Simulation summary

B3LYP-D4/C-PCM predicts that the second intermediate in the aqueous cleavage of the Si-Si bond of SiF2-Si on an edge of a ten-atom cage cut from silicon and capped with H, as on a (100) face (a cluster model of silicon) by water (3 further explicit waters, in pure water, associative path; at this point: with the bond broken and a new group on the center) has a Si-Si distance (bond to the leaving group) of 4.218 Å, a Si-O distance (new bond) of 1.626 Å and an angle between the new bond and the bond to the leaving group of 40 degrees.

PBE0-D3(BJ)//ωB97X-D3(BJ) gives gaseous Rh(O2CH)2 (name: bis(formato)rhodium) (remark: not checked against measurements; a ground state's spin is unsure) an adiabatic ionization energy of 9.23 eV.

RPBE//r2SCAN+rVV10 predicts that an initially pristine α-quartz SiO<sub>2</sub>(0001) siloxane surface in which 2.8 oxygen atoms per nm² have each been exchanged for 2 Cl (A = 1.44 nm² per surface cell) (remark: a rebuilt layer, which a real surface needn't reach) has a shift of the vacuum level from the unmodified surface (against the potential deep in the slab) of 0.08 eV.

HSE06 on r2SCAN geometries predicts that the quadruple Shockley SF, (4,4) in Zhdanov's notation, in the (0001) plane of silicon carbide (SiC) in P6<sub>3</sub>mc, hexagonal (4H polytype, Zhdanov symbol read in the direction of the Si-terminated face) has a step in an electron's potential energy across the fault (going towards the cation face) of -0.259 eV.

r2SCAN+rVV10 gives the reaction C4H12NOSi* + H* → C4H13NOSi at a full inhibitor layer of bis(dimethylamino)dimethylsilane (bound by SiMe2(NMe2)2 + H* → SiC4H12N* + C2H7N; 3.1 per nm²) on amorphous Ta<sub>2</sub>O<sub>5</sub> film surface with an areal OH density of 4.7/nm² (slab cell with a surface area of 1.27 nm²) (remark: one patch of a glass that a learned potential made; the slab has a lower form) a H-O distance at the transition state (a bond that the reaction forms) of 1.12 Å, a O-H distance at the transition state (a bond that the reaction breaks) of 1.35 Å, a O-Ta distance at the transition state (a bond that the reaction breaks) of 2.11 Å, a lower bound on the transition state's imaginary frequency of 214 cm-1 and a zero-point correction to the activation barrier of -0.10 eV.

rev-vdW-DF2//r2SCAN+rVV10 gives the removal of one surface atom as AlF3(g) on rearranged form of amorphous Al2O3 with F, after adsorbing 5.4 HF per nm² (1.11 nm² cell) (remark: not checked against measurements; a rebuilt layer, which a real surface needn't reach; an upper bound; one patch of a glass that a learned potential made) a removal energy (at the easiest site found, with any ligands taken from the surface) of 3.07 eV.

binary-encounter-Bethe (BEB) theory on Hartree-Fock orbitals with an ωB97M-V threshold predicts that gaseous MoCl4(PMe3)2 (name: tetrachlorobis(trimethylphosphine)molybdenum) (remark: not checked against measurements; its ionization threshold is unsure; Hartree-Fock's electronic state may differ from DFT's) has an electron-impact ionization rate coefficient (Maxwellian electrons, kT = 2 eV) of 9.3e-16 m³/s, an electron-impact ionization rate coefficient (Maxwellian electrons, kT = 3 eV) of 7.8e-15 m³/s, an electron-impact ionization rate coefficient (Maxwellian electrons, kT = 5 eV) of 5.3e-14 m³/s and an electron-impact ionization rate coefficient (Maxwellian electrons, kT = 10 eV) of 2.8e-13 m³/s.

ωB97X-D3(BJ) gives gaseous SbH2(vinyl)⁺ (doublet, rearranged, cation of: dihydrido(vinyl)antimony) a zero-point energy of 1.638 eV, a lowest harmonic wavenumber of 200 cm-1 and a highest harmonic wavenumber of 3267 cm-1.